Q: What does HSE06 hybrid DFT give for a Fe_Ga-S_O pair in beta-gallium sesquioxide (C2/m, no. 12) (remark: Fe_Ga–S_O(+5) may not be converged; the host may rearrange around Fe_Ga–S_O(+5))?
A: The magnetic moment (q = +5) is 4 Bohr magnetons.

Task: estimate the HSE06 hybrid DFT result for N on O's site next to a vacancy of Y in cubic Y2O3 (Ia-3).
Answer: magnetic moment (q = +4) 0 Bohr magnetons, magnetic moment (q = +2) 0 Bohr magnetons, magnetic moment (q = +1) 1 Bohr magnetons, magnetic moment (q = 0) 2 Bohr magnetons and magnetic moment (q = -3) 1 Bohr magnetons

Task: estimate the HSE06 hybrid DFT result for a Li_Ga-P_N pair in wurtzite gallium mononitride (P6_3mc, no. 186) (remark: Li_Ga–P_N(+4) can rearrange into a lower defect; Li_Ga–P_N(+4) has rearranged away from the named sites; Li_Ga–P_N can rearrange into a lower defect).
Answer: magnetic moment (q = +4) 0 Bohr magnetons

Task: estimate the HSE06 hybrid DFT result for an As_Si-N_i pair in c-elemental silicon.
Answer: magnetic moment (q = +2) 0 Bohr magnetons and magnetic moment (q = 0) 0 Bohr magnetons

Q: What does HSE06 hybrid DFT give for Be on Ga's site in CuAu-I ordered InGaAs2 (P-4m2) (an ordered alloy)?
A: The magnetic moment (q = -1) is 0 Bohr magnetons.

Task: estimate the HSE06 hybrid DFT result for Al on Si's site next to Al on Si's site in HfSiO4 (I41/amd) (remark: the host may rearrange around Al_Si–Al_Si(+1)).
Answer: magnetic moment (q = +1) 1 Bohr magnetons

Task: estimate the HSE06 hybrid DFT result for a Hf_Al-N_i pair in wurtzite aluminium nitride.
Answer: magnetic moment (q = +1) 1 Bohr magnetons, magnetic moment (q = 0) 0 Bohr magnetons and magnetic moment (q = -2) 0 Bohr magnetons

Q: What does HSE06 hybrid DFT give for a V_O-V_Zr pair in monoclinic ordered Hf0.5Zr0.5O2 (Pc, no. 7) (an ordered alloy) (remark: the host may rearrange around v_O–v_Zr(0))?
A: The magnetic moment (q = 0) is 0 Bohr magnetons.